Calculated properties

HSE06 with spin-orbit coupling predicts that Mg2CdSe3 (space group No. 9) has a linear coefficient of the conduction edge's spin splitting in HSE06 of 0.01 eV Å, a share of Rashba's pattern in the conduction edge's spins in HSE06 of 0.00 %, a valley splitting of the valence edge in HSE06 of 0.000 meV and an excess of the least direct gap over the band gap with spin-orbit coupling in HSE06 of 0.00 eV.

HSE06 with spin-orbit coupling gives CuHg2BSe4 (space group No. 82) a linear coefficient of the conduction edge's spin splitting in HSE06 of 0.07 eV Å, a share of Rashba's pattern in the conduction edge's spins in HSE06 of 0.00 %, a share of the conduction edge's spins on one axis in HSE06 of 50 %, an overall share of the conduction edge's spins on one axis in HSE06 of 50 %, a valley splitting of the valence edge in HSE06 of 0.000 meV and an excess of the least direct gap over the band gap with spin-orbit coupling in HSE06 of 0.00 eV.